Simulation summary

According to DFT-r2SCAN, a substitutional Pb impurity at the Au site in InAuRa2O4 (space group P4/mmm) (on 1 of 4 sublattice sites) (remark: doubtful: the cell's symmetry or starting geometry may have kept it from a lower structure) has an average distance from the dopant site to its 2 nearest neighbors of 2.254 Å.
According to DFT-r2SCAN, a substitutional P impurity at the O site in AgBO2 (space group I-42d) (on 1 of 16 sublattice sites) has an average distance from the dopant site to its 2 nearest neighbors of 2.229 Å and a volume change per atom of 7.223 %.
At the DFT-r2SCAN level, a substitutional Ni impurity at the Ag site (5-fold site) in Ag2HPO4 (space group P3_112) (on 1 of 6 sublattice sites) shows an average distance from the dopant site to its 2 nearest neighbors of 1.946 Å and a volume change per atom of -2.294 %.
According to DFT-HSE06, a substitutional Hg impurity at the Zn site in ZnBF5 (space group C2/c) (on 1 of 4 sublattice sites) has an average distance from the dopant site to its 2 nearest neighbors of 2.029 Å and a volume change per atom of 6.056 %.
At the r2SCAN+D3(BJ) level, substitutional Co (site 2 of 2) in S (space group P3_2) (on 1 of 27 sublattice sites) shows an average distance from the dopant site to its 2 nearest neighbors of 2.212 Å and a volume change per atom of -1.454 %.
According to DFT-HSE06, a substitutional S impurity at the O site (5-fold site) in Ta2SrBa3O9 (space group P6_3/m) (on 1 of 18 sublattice sites) has an average distance from the dopant site to its 2 nearest neighbors of 2.664 Å and a volume change per atom of 1.668 %.
According to DFT-r2SCAN, a substitutional S impurity at the O site in cubic perovskite SrSiO3 (on 1 of 24 sublattice sites) has an average distance from the dopant site to its 2 nearest neighbors of 2.262 Å and a volume change per atom of 8.766 %.
At the DFT-r2SCAN level, a substitutional Si impurity at the O site in cubic ZrBaO3 (8.33% Si doping) shows an average distance from the dopant site to its 2 nearest neighbors of 2.628 Å and a volume change per atom of 11.00 %.
According to DFT-HSE06, a substitutional H impurity at the O site (site 3 of 4) in BaTeO4 (space group P2_1/c) (on 1 of 32 sublattice sites) (remark: doubtful: a label or description may not fit the structure that was computed) has an average distance from the dopant site to its 2 nearest neighbors of 2.098 Å.
At the DFT-r2SCAN level, a substitutional Br impurity at the F site (2-fold site) in Ag3FeF7 (space group Cmmm) (14.3% Br doping) (remark: not the ground state; doubtful) shows an average distance from the dopant site to its 2 nearest neighbors of 2.540 Å.
At the DFT-r2SCAN level, a substitutional vanadium impurity at the Nb site in Nb4BSi (space group P4/mcc) (on 1 of 16 sublattice sites) (remark: doubtful: the cells may differ in a second way, such as a distortion that only some of them made, so their differences needn't come from the stated change) shows an average distance from the dopant site to its 2 nearest neighbors of 2.300 Å.
At the DFT-r2SCAN level, a substitutional Cl impurity at the O site in cubic FeBaO3 (space group Pm-3m) (on 1 of 24 sublattice sites) shows an average distance from the dopant site to its 2 nearest neighbors of 2.341 Å and a volume change per atom of 6.716 %.
According to DFT-r2SCAN, a substitutional S impurity at the O site (site 2 of 2) in Sn2BaO3 (space group C2/c) (on 1 of 18 sublattice sites) has an average distance from the dopant site to its 2 nearest neighbors of 2.526 Å and a volume change per atom of 5.684 %.
According to r2SCAN+rVV10, a substitutional Sc impurity at the Ag site in AgNCO (space group Cmcm) (12.5% Sc doping) has an average distance from the dopant site to its 2 nearest neighbors of 2.080 Å.
According to DFT-r2SCAN, a substitutional Zr impurity at the Ag site in delafossite InAgO2 (on 1 of 16 sublattice sites) has an average distance from the dopant site to its 2 nearest neighbors of 2.077 Å and a volume change per atom of 0.759 %.
At the DFT-r2SCAN level, a substitutional Cl impurity at the P site in chalcopyrite MgSiP2 (on 1 of 32 sublattice sites) (remark: doubtful: a label or description may not fit the structure that was computed) shows an average distance from the dopant site to its 2 nearest neighbors of 2.389 Å.
According to DFT-HSE06, a substitutional As impurity at the O site (5-fold site) in high-temperature hexagonal Al2BaO4 (3.12% As doping) has an average distance from the dopant site to its 2 nearest neighbors of 2.436 Å and a volume change per atom of 2.123 %.
According to DFT-r2SCAN, a substitutional Lu impurity at the Sr site in antiperovskite SnSr3O (16.7% Lu doping) has an average distance from the dopant site to its 2 nearest neighbors of 2.246 Å and a volume change per atom of -4.091 %.
According to DFT-PBEsol, a substitutional Cd impurity at the Co site (14-fold site) in gamma′-Co4N (12.5% Cd doping) has an average distance from the dopant site to its 2 nearest neighbors of 2.533 Å and a volume change per atom of 7.003 %.
According to DFT-r2SCAN, a substitutional Nb impurity at the Cu site in delafossite CuYO2 (space group R-3m) (25% Nb doping) (remark: doubtful: the cells may differ in a second way, such as a distortion that only some of them made, so their differences needn't come from the stated change) has an average distance from the dopant site to its 2 nearest neighbors of 1.914 Å and a volume change per atom of 2.845 %.
At the DFT-PBEsol level, a substitutional C impurity at the O site in SnYBa2O6 (space group Fm-3m) (4.17% C doping) shows an average distance from the dopant site to its 2 nearest neighbors of 1.273 Å and a volume change per atom of 2.446 %.
According to DFT-r2SCAN, a substitutional Na impurity at the Ca site in cubic antiperovskite Ca3GeO (space group Pm-3m) (on 1 of 24 sublattice sites) (remark: doubtful: a reported test of magnetic order or of stability may not show what is said of it) has an average distance from the dopant site to its 2 nearest neighbors of 2.387 Å.
According to DFT-r2SCAN, a substitutional As impurity at the O site in cubic perovskite MoBaO3 (on 1 of 24 sublattice sites) (remark: doubtful: the cell's symmetry or starting geometry may have kept it from a lower structure) has an average distance from the dopant site to its 2 nearest neighbors of 2.235 Å and a volume change per atom of 4.031 %.
According to r2SCAN+rVV10, a substitutional Pd impurity at the S site in SO3 (space group P2_1/c) (on 1 of 8 sublattice sites) (remark: doubtful: two programs disagree under rev-vdW-DF2) has an average distance from the dopant site to its 2 nearest neighbors of 1.805 Å.
According to DFT-HSE06, a substitutional Br impurity at the I site in CaCsI3 (space group R-3c) (on 1 of 18 sublattice sites) has an average distance from the dopant site to its 2 nearest neighbors of 2.876 Å.
According to rVV10, Sb substituting for Se (site 1 of 2) in SeS2 (space group P1) (1 in 12) has an average distance from the dopant site to its 2 nearest neighbors of 2.607 Å and a volume change per atom of -0.428 %.
According to DFT-HSE06, Ge substituting for O in LiLa2FeO6 (space group R-3) (1 in 24) (remark: not the ground state) has an average distance from the dopant site to its 2 nearest neighbors of 1.803 Å and a volume change per atom of 11.11 %.
At the DFT-PBEsol level, a substitutional As impurity at the O site (site 1 of 3) in T′-Ni3La4O8 (on 1 of 16 sublattice sites) (remark: doubtful: the cells may differ in a second way, such as a distortion that only some of them made, so their differences needn't come from the stated change) shows an average distance from the dopant site to its 2 nearest neighbors of 2.308 Å and a volume change per atom of 5.634 %.
According to DFT-r2SCAN, a substitutional Sn impurity at the Ti site in antiperovskite InTi3N (16.7% Sn doping) has an average distance from the dopant site to its 2 nearest neighbors of 2.776 Å and a volume change per atom of 9.476 %.
At the HSE06+D3 level, a substitutional Se impurity at the O site in hexagonal HgO (on 1 of 12 sublattice sites) shows an average distance from the dopant site to its 2 nearest neighbors of 2.418 Å and a volume change per atom of 8.228 %.
At the DFT-r2SCAN level, a substitutional F impurity at the O site in TaFeSr2O6 (space group Fm-3m) (on 1 of 24 sublattice sites) (remark: not the ground state; doubtful: the run may have ended in a false, metastable or unconverged electronic or spin state) shows an average distance from the dopant site to its 2 nearest neighbors of 2.104 Å.